- S_Ge in free-standing puckered monolayer GeS: r2SCAN+rVV10 + spin-orbit coupling (remark: the same atoms are lower as another defect; one charge is never the lowest in HSE06 (negative U); such values missed their lab check) (0/-) acceptor level above the valence band 1.32 eV, (0/-) acceptor level below the conduction band 0.63 eV, ε(0/-1) − E_vac -4.01 eV
- WF6 on α-quartz SiO2(0001) with 9.7 geminal silanols per nm², coverage 0.70 per nm², intact: RPBE-D3//r2SCAN+rVV10 (remark: the same calculation in r2SCAN+rVV10 missed its lab check) adsorption energy E_ads (negative = exothermic) -0.27 eV
- SiHMe3 adsorbed on amorphous InGaZnO4 with 6.9 OH per nm², coverage 0.86 per nm², intact: r2SCAN+rVV10 (remark: one small patch, and a learned potential made the glass; the surface is metastable, as it has a lower form) sum of the net atomic Bader charges over the adsorbate 0.01 e, ΔE_vac on adsorption -0.03 eV
- Mo(PhEt)2 adsorbed on Mo(110) precovered with 4.6 O per nm², 1.75 nm² cell, PhEt: ethylbenzene: r2SCAN+rVV10//rev-vdW-DF2 (remark: the same calculation in rev-vdW-DF2 missed its lab check on clean surfaces) E_ads (negative if bound) -2.15 eV, ΔE_ads relative to the clean surface (positive = weaker adsorption) 0.36 eV